First-principles data

formula & symmetry & case & method & remark & result & experiment \\
\hline
BaCaZnIn & F-43m & point defect Hf_Ca, 1-in-8 replacement & r2SCAN+D3(BJ) & doubtful & N(E) within ~0.4 eV of E_F 0.632 states/eV per atom & - \\
Ga3AlP3As & Pm & - & GFN1-xTB (tight binding) & - & mean atomic volume 22.4 Å^3/atom & - \\
Au2Al & - & (001) surface slab, thickness of about 11 Å, with substitution of the outermost Au by Cu & WC & - & N(E) within ~0.2 eV of E_F 0.270 states/eV per atom & - \\
Pd3PtNi4Sn8 & I4mm & - & PBEsol & - & mean atomic volume 17.6 Å^3/atom & - \\
MgVO3 & Cmcm & Sb substituting for V, 1 in 6 & r2SCAN & doubtful & ΔE_sub 5.67 eV & - \\
SnSi15 & P3m1 & neutral point defect V_Si (site 2 of 15), periodic cell with 64 atoms & GFN1-xTB (tight binding) & - & N(E) within ~0.4 eV of E_F 0.148 states/eV per atom & - \\
Li2CoGeS4 & Pc & point defect As_S (site 1 of 4), 1-in-16 replacement & r2SCAN & - & ΔE_sub 2.38 eV & - \\
LaCu2F6 & C2/m & (110) facet, 7.4 Å slab & HSE06 & - & electron affinity 4.59 eV & - \\
In3AlAs4 & I-42m & neutral As-on-Al antisite, 40-atom cell, from the pure elements & PBEsol & doubtful & ΔE_f 2.04 eV & - \\
KTaO3 & Amm2 & - & HSE06 & - & m_e* 0.40 m_e & KTaO3 (phase not stated): electron mass 0.8 m_e (n-type, slightly oxygen-deficient, from transport, transport measurements) \\
Mg3Y2 & P4/mmm & (110) facet, 10.5 Å slab & r2SCAN+D3(BJ)-ATM & - & WF 3.62 eV & - \\
Zr6AlAs2 & P-62m & (10-10) facet, 12.7 Å slab & HISS & - & WF 3.29 eV & - \\
ZrPtNi4 & F-43m & neutral point defect N_i, periodic cell with 24 atoms & r2SCAN & - & N(E) within ~0.4 eV of E_F 0.879 states/eV per atom & - \\
CuMn2Sn2 & Pmma & - & AM05 & doubtful: it includes the strain energy of another functional's geometry & heat of formation 0.14 eV atom⁻¹ & - \\
PtPdTe3S & P3m1 & - & HSE06+D3(BJ) & doubtful: it includes the strain energy of another functional's geometry & heat of formation -0.41 eV atom⁻¹ & - \\
Y3TaO7 & P-1 & - & DD-RSH-CAM & - & calculated width of the largest electronic gap close to E_F 6.541 eV; calculated gap between the highest occupied and lowest unoccupied levels 6.541 eV & - \\